Task: estimate the DFT-PBE result for a sheet of SnI2.
Answer: lowest zone-center optical phonon frequency (negative if imaginary) 56.61 cm^-1

Q: What does DFT (LDA) give for NbMoN2 (space group Pmm2) (remark: doubtful: it includes the strain energy of another functional's geometry)?
A: The ΔEf is -1.2 eV/atom.

Q: What does DFT-PBEsol give for the strontium niobium carbide SrNb2C2 (space group P2/m) ((001)-plane biaxial strain: -2%)?
A: The electronic DOS in a window of about ±0.2 eV centered on the Fermi energy is 0.650 states/eV per atom, the strain energy per atom is 7.632 meV/atom and the half-trace of the in-plane stress tensor (compression negative) is -3.417 GPa.

Q: What does DFT-PBEsol give for ordered Zr0.25Ti0.75Se2 (space group Cmmm)?
A: The electronic DOS in a window of about ±0.4 eV centered on the Fermi energy is 0.295 states/eV per atom.